Calculated properties

At the r2SCAN level, Li2CrO4·2H2O [P212121] shows a bulk over shear modulus of 2.12, a longitudinal sound speed of 5.33 km/s, a transverse sound speed of 2.87 km/s, a mean sound speed of 3.21 km/s, a Debye temperature of 449 K and a minimum lattice thermal conductivity of 1.4 W/(m K).

At the r2SCAN level, Pt5Cu2Ge [Pbam] shows a plasma frequency of 3.88 eV, a rms Fermi velocity of 3.51 ×10⁵ m/s, a resistivity times mean free path of 13.1 ×10⁻¹⁶ Ω m², a lowest plasma frequency of 3.55 eV, a highest plasma frequency of 4.16 eV and a resistivity times mean free path along best axis of 12.6 ×10⁻¹⁶ Ω m².

According to r2SCAN, Sc2Hf2Sn2C [I4/mmm] has a formation energy of -0.72 eV per atom.

According to r2SCAN, Ca3EuN2I2 [Pm] has a net magnetic moment of 0.88 μB per atom.

At the r2SCAN level, ScZr2NiCu2Ga3 [Amm2] shows a states at the Fermi level of 0.66 per eV per atom.

According to r2SCAN, SrCaMnS3 [Pnma] has a mean electron effective mass of 0.75 electron masses.

According to r2SCAN, Li2AgIrCl8 [P-1] has a volume of 22.9 Å³ per atom.

At the r2SCAN level, SrLaON [P4/mmm] shows a shear modulus of 66.4 GPa, a Young's modulus of 166 GPa, a Poisson ratio of 0.25, a density of 5.93 g/cm³, a hydrostatic bulk modulus of 112 GPa and a universal anisotropy index of 0.01.

At the r2SCAN level, BaIrZnIn [R3m] shows a formation energy of -0.36 eV per atom.

At the r²SCAN+rVV10 level, La8Sb5Te [I-4] shows a magnetisation of 0.033 T and a spin polarisation at Fermi level of -8 %.

At the r2SCAN level, Rb2CmTe3O12 [C2/m] shows a largest spin moment within a sphere of 5.58 μB.

According to r2SCAN, La2Ni3AuSb4 [P-4m2] has a colour CIELAB (L*) of 76, a colour CIELAB (a*) of 1, a colour CIELAB (b*) of 5 and a colour CIELAB (C*) of 5.

At the r2SCAN level, SrRhIrB2 [I-4m2] shows an absorption of a small sphere in water (400 to 700 nm) of 16 μm²/μm³ and an absorption of a small sphere in water (700 to 1350 nm) of 9.4 μm²/μm³.

According to r2SCAN, GdPd3As2 [C2/m] has a log moment slope with log volume of 0.01 and a hydrostatic bulk modulus of 130 GPa.

At the r2SCAN level, Nb2Ni2Zn [P4/mbm] shows a states at the Fermi level per eV per atom of its element (Nb 4d) of 1.03, a states at the Fermi level per eV per atom of its element (Ni 3d) of 0.52 and a states at the Fermi level per eV per atom of its element (Zn 3d) of 0.015.

According to r2SCAN, Ni5Pd7 [C2/m] has a states at the Fermi level of 0.79 per eV per atom.

At the r²SCAN+rVV10 level, C9H10ClNO5S [P-1] shows a nearest neighbours (C–Cl) of 1.73 Å.

At the r²SCAN+rVV10 level, C18H14Cl2N2Pd [C2/c] shows a mean Bader charge (N) of -1.26 e, a mean Bader charge (H) of 0.09 e, a mean Bader charge (Pd) of 0.73 e, a mean Bader charge (C) of 0.09 e and a mean Bader charge (Cl) of -0.56 e.

At the r²SCAN + spin-orbit coupling level, Na2Te2O7 [Imma] shows a valence spin splitting of 0.00 meV, a valence spin splitting coefficient α of 0.00 eV Å, a conduction spin splitting of 0.00 meV and a conduction spin splitting coefficient α of 0.00 eV Å.

At the r2SCAN level, Zr4RhSi [P4/mcc] shows a mean Bader charge (Zr) of 0.87 e, a mean Bader charge (Rh) of -1.76 e and a mean Bader charge (Si) of -1.71 e.

According to r²SCAN+U, BaPuO4 [Pbcm] has a volume of 15.9 Å³ per atom.

At the r²SCAN+U level, SrBi4Cu3O12 [Im-3] shows a field gradient's asymmetry (Cu) of 0.39, a quadrupole coupling size (Cu) of 36.9 MHz, a highest NQR line (Cu) of 18.9 MHz, a field gradient Vzz (O) of -9.99 ×10²¹ V/m², a field gradient's asymmetry (O) of 0.61 and a quadrupole coupling size (O) of 6.19 MHz.

According to r2SCAN, YCo6Si4 [P-6m2] has a mean Bader charge (Y) of 1.70 e, a mean Bader charge (Co) of -0.40 e and a mean Bader charge (Si) of 0.17 e.

According to r2SCAN, Cu2O(SO4) [Pnnm] has a distance to the next valence band of its spin of 0.00 eV.